- baddeleyite (ZrO2), Fe_i defect, orientation-averaged, defect charge +3, spin moment 3 μB, neglecting scattering by free electrons and holes: PBEsol (partly with r2SCAN force constants) + T-matrix and Boltzmann transport (remark: the same calculation in r2SCAN missed its lab check on dopants that give free carriers; the defect's scattering is probably a little low; leaves out scattering by the defect's spin or reorientation; the host's anharmonic force constants fit less well than usual) κL at room temperature with 1 × 10¹⁷ defects/cm³ 10.7 W/(m K), phonon thermal conductivity at room temperature and a defect density of 1 × 10¹⁸ cm⁻³ 10.7 W/(m K), phonon contribution to the thermal conductivity at room temperature with 1 × 10¹⁹ defects per cm³ 10.4 W/(m K), lattice contribution to the thermal conductivity at room temperature with 1 × 10²⁰ defects per cm³ 8.71 W/(m K), lattice thermal conductivity κL (300 K, 1e21 defects/cm³) 4.73 W/(m K)
- amorphous In-Zn-O with In:Zn = 5:1, O atom (bonded to 4 In; 3.43 Å from the defect) at an O vacancy holding one H (charge -1; as H on metal; the missing O was bonded to 3 In; nearest metals In at 1.7 Å, In at 1.9 Å, In at 2.3 Å, Zn at 3.0 Å and In at 3.8 Å): HSE06 on r2SCAN geometries (remark: such values missed their lab check; a learned potential made the glass; it may ionize in a larger cell; metals trap two of the electrons, and in HSE06 such forms are almost never as stable as charge +1) nuclear quadrupole coupling constant C_Q of ¹⁷O 1.67 MHz
- an extra Pd atom in amorphous Mo2C, relaxed from the largest voids, mean over sites: PBEsol on r2SCAN geometries (remark: not checked against measurements; a learned potential made the glass) formation energy in the Pd-rich limit (bulk Pd reference) 1.27 eV
- polar orthorhombic (Pca21) Hf0.5Zr0.5O2 with Pr on 6.25% of the cation sites and compensating vacancies on 1.56% of the O sites, σ = 0, single SQS configuration, Hf15Zr15Pr2O63: LDA (remark: not checked against measurements; 4f levels left out) calculated E_gap (counting any defect levels) 3.38 eV
- grain boundary diffusion of N along the Σ3(111)[1-10] symmetric tilt boundary of fcc Ir: PBEsol (remark: the same calculation in r2SCAN missed its lab check) segregation energy relative to the most stable site in bulk Ir (negative = favourable) -0.09 eV
- 1L-Ga2O3 (α-In2Se3 type), in a form with sixfold metals and the middle anion centred (AbCaB), on its own relaxed lattice: r2SCAN (remark: not checked against measurements) E − E_polar 81.55 meV per 5-atom cell
- hexagonal La2O3, C_O defect, total spin moment of 2 μB in the 0 charge state and 1 μB in the -1 charge state: DD-r2SCAN ε(0/-1) − Ev 3.56 eV, Ec − ε(0/-1) 2.48 eV
- a-InGaZnO (In:Ga:Zn = 1:3:6), O atom (bonded to 2 In and 1 Ga; 2.74 Å from the defect) at an O vacancy holding two H (charge 0; as two H on metals; the missing O was bonded to 2 Ga and 1 Zn; nearest metals Ga at 1.8 Å, Ga at 1.9 Å, Zn at 2.5 Å, Ga at 2.6 Å and Zn at 3.2 Å): r2SCAN (remark: not checked against measurements; a learned potential made the glass; with the core hole its sign may differ) initial-state O 1s core-level binding energy shift relative to the O average in the defect-free film -0.48 eV, initial-state O 1s core-level binding energy shift relative to the same atom in the defect-free structure 0.03 eV
- polar o-phase (Pca21) Hf0.5Zr0.5O2 (111) layer between two grounded Pt (111) contacts, 6 cation planes thick, ordered alloy, fcc Pt strained to fit the film, abrupt single-domain model, polarization counted from cubic fluorite, with Al in place of all the outermost cations and 1/2 O removed for each outermost cation at its top interface, polarized toward the top interface: LDA on r2SCAN+rVV10 geometries (remark: the same calculation in HSE06 missed its lab check; an electrode reconstructed) electron Schottky barrier height with polarization pointing away from the interface 2.08 eV, conduction-band offset from the electrode Fermi level (P toward the interface) 2.49 eV, hole barrier Φh at the interface with negative bound polarization charge 1.90 eV, EF − EV at the interface that the polarisation points towards 1.49 eV
- amorphous In-Ga-O with In:Ga = 1:2, O atom (neighbours Ga at 1.81 Å (which has 4 O), Ga at 1.87 Å (4 O), In at 2.20 Å (6 O)), melt-quench model no. 6, without defects, 1 eV smearing, energy calibration from the experimental ZnO peak position: LAK with a full core hole on r2SCAN geometries (remark: not checked against measurements; a learned potential made the glass) σ_peak (O K-edge absorption, 1st of 3 peaks) 1.08 Mb, cross section at the 2nd of 3 maxima in the O K-edge NEXAFS 1.10 Mb, O K-edge XANES intensity at the top of peak 3 of 3 (as a cross section) 0.58 Mb
- Ru2Al3 [I4/mmm], vacancy-mediated Fe diffusion, Ru-site substitutional–vacancy pair, vacancy also on the Ru site: r2SCAN local magnetic moment on Fe in the transition state 2.00 μ_B, transition-state relaxation volume 2.5 Å³, minimum Fe-Al distance at the transition state 2.49 Å, minimum Fe-Ru distance at the transition state 2.92 Å
- Mg-doped InSb (F-43m, 2.3×10²⁰ cm⁻³, 1.56% of In sites substituted), periodic doping, neutral charge state, lattice vectors held at pristine r2SCAN+rVV10 values, SOC off: TASK on r2SCAN geometries (remark: the same calculation in HSE06 missed its lab check) calculated ΔEg (undoped host, same hole density, jellium background) 0.002 eV, optical band gap widening (undoped host, same hole concentration, jellium background) 0.272 eV, optical effective mass of the undoped host with the same number of holes in a jellium background 0.353 m₀, unscreened ħω_p (undoped host, same hole concentration in jellium) 0.938 eV
- bare Ru(0001), band of the skeletal bend at N bonded to two C, Ru and Ti (2 modes per cell) at the reacting site after the step Ti(NMe2)4 → Ti(NMe2)3* + NMe2*, 1.0 nm² cell: rev-vdW-DF2 (remark: not checked against measurements; the product may have lower forms) per-cell infrared absorption intensity for light polarized normal to the surface 0.7 km/mol
- hydrolytic cleavage of the silicon–oxygen bond of the SiO2 model compound Si(OH)2F-OSiH3 by H2O in an aqueous medium, no added explicit water, 1 mol L⁻¹ etchant, associative reaction path: LC-ωPBE-D3(BJ)/SMD//B3LYP-D4 (remark: this method missed its lab check) ΔGRC relative to isolated reactants (T = 25 °C) 6.0 kJ mol⁻¹, ΔG‡(TS1) vs. separated reactants (Si–O formation, 25 °C) 44.1 kJ mol⁻¹, G_rel of the intermediate (adduct, 25 °C, separated reactants as reference) 40.9 kJ mol⁻¹, relative Gibbs energy of TS2 (Si-O cleavage and H transfer, 25 °C, separated reactants = 0) 124.3 kJ mol⁻¹, product-complex free energy at 25 °C, referenced to the free reactants 27.5 kJ mol⁻¹
- protonolysis reaction SiH2IN(CH3)2(g) + HI(g) → SiHI2N(CH3)2(g) + H2(g): ωB97X-D3(BJ) ΔrS(298 K, 1 bar) -22.8 J/(mol K), ZPE contribution to the enthalpy of reaction -6.9 kJ mol⁻¹
- loss of one H atom from adsorbed HCHO to the Rh(111) surface, leaving HCO* and H*, at a fluorine precoverage of 11.9 atoms per nm², simulation cell of 1.01 nm² in the surface plane: optB88-vdW//rev-vdW-DF2 (remark: the same calculation in rev-vdW-DF2 missed its lab check on clean surfaces' barriers; an adsorbed state may be short-lived; the barrier may be too high, as the path starts above the reactants' lowest state; only an estimate, as no saddle converged) reverse reaction barrier with respect to separately adsorbed products 0.28 eV
- AlI3* → AlI2* + I* on Cl-precovered Al/Ni-terminated NiAl(110) (7.5 Cl/nm²), simulation cell of 0.94 nm² in the surface plane: rev-vdW-DF2 (remark: this method missed its lab check on clean surfaces' barriers; it may split as it lands; the saddle has no imaginary mode on a rigid slab) Ea from the adsorbed reactant 0.40 eV
- α-Al2O3 [R-3c], interstitial Co, charge 0, spin 1/2, about C1 symmetry, nucleus: Al with 5 O at 1.83 to 1.99 Å, 2.38 Å from the atom with the most spin: PBEsol on HSE06 geometries (remark: this charge is never the stable one; the isotropic part lacks core polarization) ²⁷Al Fermi contact coupling A_iso -30.9 MHz, ²⁷Al anisotropic hyperfine constant b (A∥ = a + 2b) -0.58 MHz
- the reaction Cu(iPr-amd)* → Cu(CH3CH(CH3)NC(CH2)NCH(CH3)CH3)* + H* on Al/Cu-terminated η2-CuAl(001) (axes b < c < a), iPr-amd: N,N'-diisopropylacetamidinate: harmonic transition-state theory on rev-vdW-DF2 (remark: this method missed its lab check on barriers) log10 of the forward rate constant in s⁻¹ at 200 °C 1.8, log10 of the forward rate constant in s⁻¹ at 300 °C 3.7, log10 of the forward rate constant in s⁻¹ at 400 °C 5.1, log10 of the reverse rate constant in s⁻¹ at 300 °C, per site at unit coverages 4.4, log10 of the reactive uptake coefficient per gas-surface collision at T = 300 °C 0.0
- β-Si3N4(0001) surface terminated with 6.0 NH2 and 6.0 NH per nm², band of the N-H stretch of weakly hydrogen-bonded NH bonded to two Si (3 modes per cell) at the reacting site before the step N-H* + HfBr4 → N-HfBr3* + HBr, lateral cell size 1.5 nm²: r2SCAN+rVV10 (remark: not checked against measurements) per-cell infrared absorption intensity for light polarized normal to the surface 33 km/mol
- out-of-plane pair of neighboring O_Te substitutions in unsupported monolayer 2H-MoTe2: dielectric-dependent range-separated hybrid r2SCAN favoured charge state q for EF in the middle of the gap 0.00 e, stable charge state, max. 0.00 e, minimum stable defect charge q_min -1 e
- reaction Ti(HN(CH3)2)(N(CH3)2)(NH2)(Cp)* → Ti(N(CH3)2)(NH2)(Cp)* + HN(CH3)2* on N/Ti-terminated TiN(100): optB88-vdW//rev-vdW-DF2 (remark: the same calculation in rev-vdW-DF2 missed its lab check) Ea from the adsorbed reactant 0.32 eV
- a Si dangling bond (backed by three Si) with added H near the interface of HfSiO4 on Si(001), 0.6 Å into the Si from interface 2, the lower (001) face of Si against HfSiO4: HISS (remark: one site in one model; shallow levels aren't counted; a lower structure may be missing) single stable charge state over the full range of EF in the Si gap 0.00 e
- gaseous Nb(OH), name: hydroxoniobium: G0W0@ωB97X-D3(BJ)//ωB97X-D3(BJ) (remark: not checked against measurements) vertical ionization energy from occupied level 1 (counted from the HOMO, degenerate levels as one) 6.9 eV, vertical ionization energy from occupied level 2 (counted from the HOMO, degenerate levels as one) 7.0 eV, vertical ionization energy from occupied level 3 (counted from the HOMO, degenerate levels as one) 7.3 eV, vertical ionization energy from occupied level 4 (counted from the HOMO, degenerate levels as one) 11.8 eV, vertical ionization energy from occupied level 5 (counted from the HOMO, degenerate levels as one) 12.1 eV, vertical ionization energy from occupied level 6 (counted from the HOMO, degenerate levels as one) 16.1 eV
- α-cristobalite SiO2(101) with 4.9 single silanols per nm², band of the symmetric C-H stretch of CH3 bonded to Si (3 modes per cell) at the reacting site before the step O-SiMe3* + InMe3 → O-InMe2* + SiMe4 (earlier: SiMe3(NMe2) binds at O-H and loses NMe2 as HNMe2), 1.6 nm² cell: PBEsol (remark: not checked against measurements) per-cell infrared absorption intensity for light polarized normal to the surface 1.6 km/mol
- gaseous MeOCH2CH2OMe, name: 1,2-dimethoxyethane: binary-encounter-Bethe (BEB) theory on Hartree-Fock orbitals with an ωB97M-V threshold (remark: not checked against measurements) rate coefficient for ionization by electron impact (Maxwell–Boltzmann distribution, k_BT_e = 2 eV) 1.7e-16 m³/s, rate coefficient for ionization by electron impact (Maxwell–Boltzmann distribution, k_BT_e = 3 eV) 1.7e-15 m³/s
- zinc-blende CdTe [F-43m], nearest-neighbor F_Te–Vac_Cd pair, charge -1, atom: F with 2 Cd at 2.21 to 2.22 Å, part of the defect: r2SCAN ΔSCF (remark: such values missed their lab check, which had only other elements) ΔEB(F 1s) relative to F_Te (q = +1) -0.52 eV, initial-state F 1s binding-energy shift with respect to the F_Te defect with charge +1 -0.54 eV, final-state component of the F 1s CLS (vs. F_Te with q = +1) 0.02 eV
- alpha-GaN, Ru_i defect, charge +1, spin 1/2, about Cs symmetry, nucleus: Ga with 4 N at 1.83 to 2.08 Å and 1 Ru at 2.28 Å, 2.28 Å from the atom with the most spin: HSE06 (remark: this charge is never the stable one) CQ(⁶⁹Ga) -69.8 MHz, quadrupolar asymmetry parameter ηQ 0.14, site spin magnetisation (Voronoi-cell integration) -0.004 electrons, integrated s spin density inside the atomic PAW sphere -0.002 electrons, p-orbital spin population in the atom's PAW sphere -0.002 electrons, d-projected spin magnetization within the atom's PAW sphere -0.001 electrons
- Rh(CH2CHCH2)(CO)2 adsorbed on Si-terminated MnP-type RhSi(011) (axes b < a < c) precovered with 3.8 CH2CHCH2 per nm², 1.58 nm² cell: rev-vdW-DF2 (remark: this method missed its lab check on clean surfaces; the layer has a lower arrangement that the search missed) adsorption energy (negative values indicate binding) -1.72 eV, weakening of adsorption relative to the clean surface (positive if weaker) 1.11 eV
- reduction [VOF4(H2O)]⁻ + H⁺ + e⁻ = [VF4(OH)(H2O)]⁻ in aqueous solution: r2SCAN-D4/SMD//B3LYP-D4 with no outer waters (remark: the same calculation in ωB97M-V/SMD missed its lab check; the method's mean absolute error on like measurements is 0.26 V) standard reduction potential vs. SHE 0.08 V
- reaction Ni(CH2CHCH2)* + H* → Ni* + CH3CHCH2* on Ni/Si-terminated NiSi(010) (axes b < a < c): r2SCAN+rVV10//rev-vdW-DF2 (remark: this method puts whole depositions too far uphill) reaction energy relative to isolated adsorbed species, without coadsorbate interactions -0.18 eV
- H-covered AlN(000-1), neutral Y atom on Al's site, H on three top atoms in four, 1.00 nm² cell: HSE06-D3(BJ)//r2SCAN+rVV10 (remark: r2SCAN+rVV10 missed its lab check; includes a rearrangement of the surface) segregation energy from the sixth atomic layer to the fourth atomic layer (negative if favourable) -0.31 eV